{"compound": "HfNbTi2O8", "space_group": "P422, no. 89", "method": "MACE-MPA-0 (machine-learned potential)", "atomic volume [Å3/atom]": 10.5}
{"compound": "LaScH4 (11-20)", "space_group": "R-3m, no. 166", "system": "5.5 Å film", "method": "DFT-PBE", "separation of the film's two opposite outermost atomic planes [Å]": 4.016, "smallest interatomic separation [Å]": 1.999}
{"compound": "W2Se3S", "space_group": "Cm", "system": "sheet, 2 layers", "method": "SevenNet-0+D3(BJ) (machine-learned potential)", "cleavage energy [J/m²]": 0.54}
{"compound": "BaCdAlSi2", "space_group": "P3m1", "method": "AM05", "DOS near E_F (about ±0.4 eV) [states/eV per atom]": 0.436}
{"compound": "TiSe2", "system": "freestanding sheet, under +3% of biaxial strain in its plane", "method": "DFT-PBE", "DOS near E_F (about ±0.4 eV) [states/eV per atom]": 0.249}
{"compound": "HfSnO4", "space_group": "P-4m2, no. 115", "method": "r²SCANh", "calculated maximum bandgap in the neighbourhood of the Fermi energy [eV]": 3.309, "calculated energy separation between the highest filled and lowest empty states [eV]": 3.309}
{"compound": "YIn3N4", "space_group": "Pm-3m, no. 221", "system": "nitrogen-site carbon (next to 6 In), 6.25% C", "method": "PW91", "DOS near E_F (about ±0.4 eV) [states/eV per atom]": 0.182}
{"compound": "LiH (1 1 0)", "space_group": "Fm-3m, no. 225", "system": "12.6 Å film", "method": "PBE+D4", "valence band maximum below the vacuum level [eV]": 4.30}
{"compound": "willemite-II Si3N4", "system": "neutral silicon-on-nitrogen antisite, 28-atom cell, Si-rich", "method": "MACE-MPA-0 (machine-learned potential)", "E_f [eV]": 4.66}
{"compound": "FeNiB2 (0 1 0)", "space_group": "Amm2, no. 38", "system": "4.4 Å film", "method": "DFT-PBE", "γ_surf [J/m²]": 2.93}
{"compound": "KNbO3", "space_group": "Pm", "system": "neutral H interstitial, 30-atom cell, from the pure elements", "method": "DFT-PBE", "remark": "doubtful: it includes the strain energy of another functional's geometry", "E_f [eV]": 0.71}
{"compound": "GeAsSe", "system": "neutral germanium-on-arsenic antisite in a sheet, 24-atom cell", "method": "DFT-PBE", "calculated maximum bandgap in the neighbourhood of the Fermi energy [eV]": 0.964, "calculated energy separation between the highest filled and lowest empty states [eV]": 0.378}
{"compound": "NaCdSb (0 1 0)", "space_group": "Pnma, no. 62", "system": "9.4 Å film", "method": "DFT (LDA)", "valence band maximum below the vacuum level [eV]": 3.99}
{"compound": "Cs2SeBr6", "space_group": "Fm-3m, no. 225", "method": "PET-MAD-S 1.6 (machine-learned potential)", "ΔH_f [eV/atom]": -1.23}
{"compound": "Sc2ZnGeO6", "space_group": "R3, no. 146", "system": "oxygen-site fluorine (4-fold site), 4.17% F", "method": "r²SCAN0", "calculated maximum bandgap in the neighbourhood of the Fermi energy [eV]": 2.525, "calculated energy separation between the highest filled and lowest empty states [eV]": 2.454, "total magnetic moment per cell [μB]": 1, "largest on-site spin moment [μB]": 0.157}
{"compound": "Nb3Te4 (0001)", "space_group": "P6_3/m, no. 176", "system": "9.0 Å film", "method": "PW91", "remark": "doubtful: it includes the strain energy of another functional's geometry", "γ_surf [J/m²]": 0.88}